1. amorphous InGaZnO₄ (a-InGaZnO₄), Ga atom (bonded to 4 O; 3.60 Å from the defect) at an O vacancy (charge +2; the missing O was bonded to 1 Ga and 2 Zn; nearest metals Zn at 2.6 Å, Zn at 2.8 Å, Zn at 2.9 Å, Ga at 2.9 Å and Ga at 3.5 Å): r²SCAN (remark: not checked against measurements; a learned potential made the glass; without the cell's charged background, about 0.2 eV higher per unit of positive charge; with the core hole its sign may differ) initial-state contribution to the Ga 1s binding energy shift from the average over Ga atoms in the defect-free film 0.03 eV, ΔE_B(Ga 1s, initial state) with respect to the same site in the defect-free cell -0.13 eV